First-principles data

Within HISS, an O vacancy with added F near the interface of amorphous ZrO2 on amorphous Al2O3 (1.8 Å into the amorphous ZrO2 from interface 1) (remark: one site in one model; a lower structure may be missing; not checked against measurements) is found to have a ΔE_pass relative to F2 molecules, EF at mid-gap of a-ZrO2 (negative = exothermic) of -3.75 eV and an energy change on passivation from HF, evolving 1/2 H2, with the Fermi level at midgap of amorphous ZrO2 (exothermic < 0) of -0.71 eV.

Within PW6B95-D3(BJ)//ωB97X-D3(BJ), the gas-phase ligand exchange Ir(acac)3 + BH3 → IrH(acac)2 + BH2OC(CH3)(CHC(CH3)(O)) (acac: acetylacetonate) (remark: not checked against measurements) is found to have a H(TS) − ΣH(isolated starting reactants) at 298 K for step 1 of 2 on the singlet path of 11.1 kJ mol⁻¹.

Within r²SCAN, Ge at the Σ13 symmetric tilt grain boundary of fcc Cu with boundary plane (320) and tilt axis [001] (one impurity atom per 0.69 nm²) (remark: only its sign was checked against measurements) is found to have a Δ(2γ_int) per solute atom in the Rice-Wang model, solute in the as-cleaved position (negative = embrittling) of -0.62 eV and a change in work of separation per area, solute retained at the site exposed by cleavage of -0.14 J m⁻².

Within harmonic transition-state theory on r2SCAN+rVV10//rev-vdW-DF2, the reaction Ti(Cp)* → Ti* + (Cp)* on Si/Ti-terminated Ti5Si3(0001) (remark: the same calculation in rev-vdW-DF2 missed its lab check on barriers; run without spin, with rev-vdW-DF2's change with spin added) is found to have a lg(k_fwd/s⁻¹) at 200 °C of -2.5, a lg(k_fwd/s⁻¹) at 300 °C of 0.1 and a lg(k_fwd/s⁻¹) at 400 °C of 1.9.

a (111)-oriented BaTiO3/BaZrO3 perovskite superlattice (3/1 cation monolayers per period, unstressed, P1 phase, a ≤ b ≤ c in pseudocubic notation) was studied in GGA-PBEsol (remark: not checked against measurements; functionals give different space groups), where its a equals 4.023 Å, its length of lattice vector b equals 4.027 Å, its c-axis lattice constant equals 4.041 Å, its volume per f.u. equals 65.49 Å3, its average M–X–M angle between connected octahedra equals 175.0 ° and its greatest deviation of any interaxial angle from 90° equals 0.1 °.

Within r2SCAN ΔSCF, C on O's site next to Sr on Zr's site in monoclinic ZrO2 (P21/c) (charge -2, on the O site with 4 Zr at 2.15 to 2.27 Å, atom: C with 1 O at 1.55 Å, 3 Zr at 2.09 to 2.33 Å and 1 Sr at 2.54 Å, part of the defect) (remark: such values missed their lab check; less sure, as charge may have moved towards the hole) is found to have a C 1s XPS chemical shift vs. interstitial C (q = +4) of -9.88 eV and a final-state contribution to the C 1s core-level shift relative to interstitial C in charge state +4 of -1.29 eV.

the gas-phase dissociation Ti(NMe2)2 → Ti(NMe2) + NMe2 was studied in CCSD(T)//ωB97X-D3(BJ) (remark: not checked against measurements; a ground state's spin is unsure), where its bond dissociation energy D_0 equals 3.80 eV.

Within r2SCAN+rVV10, a W atom (in F4HO2W; bonded to 4 F and O, and to O of the surface) of the adsorbed product of the step O-WF5* + H2O2 → O-WF4(OOH)* + HF (earlier: WF6 binds at O-H and loses F as HF) on SiO2(101) (α-cristobalite, single SiOH: 4.9 nm⁻²) (adsorbed at an areal density of 0.61/nm²) (remark: the product may have lower forms) is found to have a smallest bonded W–F distance of 1.85 Å, a longest W–F bond length of 1.92 Å, a tungsten–oxygen bond length of 1.86 Å, a W–O(surf) bond length of 1.84 Å and a Δz above the uppermost heavy atom of the adsorbate-free surface of 1.8 Å.

Within LAK with a full core hole on r2SCAN geometries, an O atom (neighbours In at 2.05 Å (which has 4 O), In at 2.09 Å (5 O), In at 2.10 Å (6 O); 2.91 Å from the defect) at an O vacancy (charge 0; the missing O was bonded to 4 In; nearest metals In at 1.9 Å, In at 2.1 Å, In at 2.3 Å, In at 2.8 Å and In at 3.9 Å) in amorphous In2O3 (broadening width 1 eV, energies corrected to reproduce the experimental peak in ZnO) (remark: such values missed their lab check; a learned potential made the glass; the structure isn't a minimum in HSE06; it may ionize in a larger cell) is found to have an O K-edge absorption onset at a cross section of 0.25 Mb of 530.91 eV, an intensity-weighted mean energy of the O K-edge absorption (528–548 eV) of 538.44 eV, a X-ray absorption peak energy Ep (O K edge, 1st of 2 peaks) of 533.8 eV and an energy of the 2nd of 2 maxima in the oxygen K-edge X-ray absorption spectrum of 538.4 eV.

The reaction Zr(dmae)* + 3 F* → ZrF3(dmae)(g) (dmae = 2-dimethylaminoethoxide) at the added Zr atom (originally bonded to 6 F) on β-ZrF4(100) with one added ZrF4 unit (1.54 nm² cell) was studied in HSE06-D3(BJ)//r2SCAN+rVV10 (remark: not checked against measurements), where its energy change on desorption of the etch product equals 2.53 eV.

the reaction Ir(MeCp)(chd)* + O* → Ir(MeCp)* + cyclo[CH(O)CHCH2CH2CHCH]* on Ir(100) (chd: 1,3-cyclohexadiene) was studied in rev-vdW-DF2 (remark: this method missed its lab check; an adsorbate's ring lies on the surface, and has nearly left its metal; the path may rise further; the barrier may be far too high, as the path may not begin at the reactant's lowest pose; only an estimate, as no saddle converged), where its barrier height from the separately adsorbed reactants equals 1.43 eV.

A surface O atom (bonded to H and Zn; accepting an H bond from O; 0.6 Å above the adsorbate-free surface's top heavy atom) beside the adsorbed product of the step O-SnMe3* + H2O → O-SnMe2(OH)* + CH4 (earlier: SnMe4 binds at O-H and loses Me as CH4) on hydroxyl-terminated wurtzite ZnO(0001) with bridging OH at a surface density of 5.6 nm⁻² (adsorbed at an areal density of 0.92/nm²) was studied in PBEsol ΔSCF on r2SCAN+rVV10 geometries (remark: its lab check passed, but had no case like this; the slab has an unscreened polarization field; the slab's own field lowers the top's lines by roughly 0.2 eV against the substrate's; the product may have lower forms), where its BE(O 1s) relative to E_vac of the surface prior to adsorption (single-line experimental calibration) equals 534.19 eV and its O 1s BE shift from the substrate signal equals 0.66 eV.

The Si-O pair (Si_{Al}–O_{i}) in alpha-Al2O3 (charge state -3) was studied in r²SCAN (remark: such values missed their lab check, which had only other elements), where its defect-induced change in the 2p binding energy of one aluminum atom 1.8 Å from the center of the defect (initial-state model, relative to the perfect crystal) equals -0.80 eV, its defect-induced change in the 2p binding energy of one aluminum atom 1.9 Å from the center of the defect (initial-state model, relative to the perfect crystal) equals -0.83 eV, its defect-induced change in the 2p binding energy of one aluminum atom 2.0 Å from the center of the defect (initial-state model, relative to the perfect crystal) equals -1.25 eV, its defect-induced change in the 2p binding energy of one aluminum atom 3.1 Å from the center of the defect (initial-state model, relative to the perfect crystal) equals -0.93 eV, its defect-induced change in the 2p binding energy of one aluminum atom 3.2 Å from the center of the defect (initial-state model, relative to the perfect crystal) equals -0.97 eV and its defect-induced change in the 2p binding energy of one aluminum atom 3.8 Å from the center of the defect (initial-state model, relative to the perfect crystal) equals -0.46 eV.

Within harmonic transition-state theory on rev-vdW-DF2, MoO2I2* dissociation to MoOI2* + O* on I/Mo(321) with 5.4 I atoms/nm² (1.11 nm² surface supercell) (remark: this method missed its lab check on clean surfaces' barriers; the layer rearranges into a higher form than its reference, and a lower one may exist; the barrier may be far too high, as the path may not begin at the reactant's lowest pose; may be too fast, as any rise to the separated fragments isn't counted) is found to have a lg(k_fwd/s⁻¹) at 200 °C of 4.5, a lg(k_fwd/s⁻¹) at 300 °C of 6.0 and a lg(k_fwd/s⁻¹) at 400 °C of 7.0.

The C-vacancy pair (C_{O}–V_{O}) in polar orthorhombic HfO2 (Pca21, #29) (charge +1, spin 1/2, on the O site with 4 Hf at a mean 2.18 Å and the O site with 4 Hf at a mean 2.18 Å, about C1 symmetry, nucleus: Hf with 7 O at 2.02 to 2.25 Å, 4.45 Å from the atom with the most spin) was studied in DD-PBE0 on HSE06 geometries (remark: this charge is never the stable one; the electron may be partly the host's own; the isotropic part lacks core polarization), where its Hf-177 isotropic HFCC equals 18.9 MHz and its dipolar ¹⁷⁷Hf hyperfine coupling constant T (A∥ = a_iso + 2T) equals 1.55 MHz.

An O atom (of a hydroxyl; neighbours Zn at 1.99 Å (which has 4 O), Zn at 2.14 Å (5 O), In at 2.26 Å (5 O); H at 0.989 Å; 0.99 Å from the defect) at interstitial H (charge -1; as a hydroxyl; nearest metals Zn at 2.5 Å, Zn at 2.6 Å, Zn at 2.6 Å, Zn at 2.6 Å and In at 2.7 Å) in amorphous In-Ga-Zn-O (In:Ga:Zn = 1:1:2) was studied in r²SCAN (remark: such values missed their lab check; a learned potential made the glass; it may ionize in a larger cell; metals trap two of the electrons, and in HSE06 such forms are almost never as stable as charge +1; includes a lasting rearrangement of the glass), where its ¹⁷O C_Q equals -4.28 MHz and its η (EFG) equals 0.67.

Co diffusion via vacancies in hexagonal NbSi2 (P6222, #180) (substitutional on the Nb site, paired with V_Nb) was studied in r²SCAN (remark: not checked against measurements; an upper bound; activation energies built on it missed their lab check), where its migration barrier Em (∥ [001]) equals 4.67 eV, its upper bound on the 3D migration barrier equals 4.82 eV and its E_saddle,max (solute hops) − E_min (solute–vacancy pair) equals 3.18 eV.

Within ωB97X-D3(BJ), the product complex of the gas-phase protolysis Ru(acac)2(CO)2 + HI → Ru(acac)I(CO)2 + Hacac (singlet; Hacac: acetylacetone (enol), acac: acetylacetonate) is found to have a hydrogen–oxygen distance for the bond that the reaction forms of 1.00 Å and a Mayer bond order of the new H–O bond made by the reaction of 0.90.

Within r²SCAN, interstitial H in amorphous In-W oxide (In:W = 5:1) (165-atom sample no. 5) (remark: a learned potential made the glass; the activation energy is too high, to judge by measurements on In-Ga-Zn oxides) is found to have a macroscopic migration barrier, highest saddle on the easiest long-range path minus deepest-site energy, q = +1 of 1.04 eV.

the H-decorated V_S near the interface between amorphous HfO2 and monolayer WS2 (1.5 Å from interface 1 in monolayer WS2) was studied in r2SCAN+rVV10 (remark: one site in one model; the passivant doesn't stay bonded at the defect; its depth differs with its charge; not checked against measurements), where its binding energy (positive if bound) relative to interstitial H 0.4 Å into the monolayer WS2 (Fermi level at the VBM of monolayer WS2) equals 0.11 eV, its binding energy (positive if bound) relative to interstitial H 0.4 Å into the monolayer WS2 (Fermi level at mid-gap of monolayer WS2) equals 0.11 eV and its binding energy (positive if bound) relative to interstitial H 0.4 Å into the monolayer WS2 (Fermi level at the CBM of monolayer WS2) equals 0.33 eV.

Within PBEsol on r2SCAN geometries, the Pd interstitial in orthorhombic IrSi (Pnma, #62) (remark: not checked against measurements; it pushes an atom of Ir off its site) is found to have a dissolution energy of Pd, referenced to bulk Pd of 1.80 eV.

Within HSE06 at r2SCAN's lattice, the C-C pair (C_{Si}–C_{Si}) in zinc-blende SiC (3C polytype, charge +2, Cs symmetry, local vibrational mode: the highest of 6, mainly a stretch of C-C) (remark: the structure may be metastable in r2SCAN) is found to have a mode frequency (harmonic) of 1197 cm⁻¹.

detachment of PF3 from surface-bound Pt(PF3), with both PF3 and Pt staying adsorbed, on Pt(111) was studied in r2SCAN+rVV10//rev-vdW-DF2 (remark: this method puts whole depositions too far uphill), where its reaction energy at infinite separation of the adsorbed species equals 0.07 eV.

An In atom (bonded to 5 O; 3.00 Å from the defect) at interstitial H (charge +1; as a hydroxyl; nearest metals In at 2.7 Å, In at 2.8 Å, In at 3.0 Å, Ga at 3.2 Å and Ga at 3.3 Å) in amorphous InGaZnO4 with a low mass density of 5.53 g cm⁻³ was studied in LAK on r2SCAN geometries (remark: such values missed their lab check, which had only other elements; a learned potential made the glass; includes a lasting rearrangement of the glass), where its quadrupole coupling constant C_Q of ¹¹⁵In equals 268 MHz.